{"formula": "niobium vanadium boride (NbVB2)", "sg": "Pm", "xc": "vdW-DF2", "remark": "doubtful: it includes the strain energy of another functional's geometry", "mixing energy relative to NbB and VB in the Cmcm structure [meV/atom]": 34.06}